Calculated properties

- W2Cr3Ge in R-3m: r²SCAN net spin moment 0.02 μB per atom
- CePtH in Cmcm: r²SCAN net spin moment 0.28 μB per atom
- Ba2EuPoO6 in C2/m: r²SCAN net spin moment 0.00 μB per atom
- Cs2CuMoS4 in Fddd: r2SCAN+rVV10 net spin moment 0.00 μB per atom
- Cs2Co2Mo3O12 in P2_12_12_1: r2SCAN+U net spin moment 0.00 μB per atom
- KVPO4·H2O in Pmn2_1: r2SCAN+U net spin moment 0.00 μB per atom
- LaFeGe3 in I4mm: r²SCAN net spin moment 0.24 μB per atom
- Y2MnRu5B2 in P4/mbm: r²SCAN net spin moment 0.23 μB per atom
- EuIrGeH in P4/nmm: r²SCAN net spin moment 1.70 μB per atom
- Y4Co4Ga in C2/m: r²SCAN net spin moment 0.37 μB per atom
- MnSnS4 in P2/m: r2SCAN+rVV10 net spin moment 0.00 μB per atom
- RaCu3O4 in Cmmm: r²SCAN net spin moment 0.00 μB per atom
- KLiPuO3 in P21/m: r2SCAN+U net spin moment 0.67 μB per atom
- MgIrO4 in Pnc2: r²SCAN net spin moment 0.00 μB per atom
- Cr2TeO6 in P42/mnm: r2SCAN+U net spin moment 0.00 μB per atom
- LiNi2AtO6 in R3: r2SCAN+U net spin moment 0.00 μB per atom
- Mn6Co5Ru in Immm: r²SCAN net spin moment 1.95 μB per atom
- CuMgP2O7 in C2: r2SCAN+U net spin moment 0.00 μB per atom
- LaGd(PO4)2 in I-4m2: r²SCAN net spin moment 0.58 μB per atom
- C8H12Cl6N4O2Re in P2_1/c: r2SCAN+rVV10 net spin moment 0.09 μB per atom
- Ti5PtZn4 in P4/mmm: r²SCAN net spin moment 0.00 μB per atom
- Mg4TiPt5 in P4/mmm: r²SCAN net spin moment 0.07 μB per atom
- Co2Ni5Ir2 in P-1: r²SCAN net spin moment 0.97 μB per atom
- Sc4Zr in Cmmm: r²SCAN net spin moment 0.00 μB per atom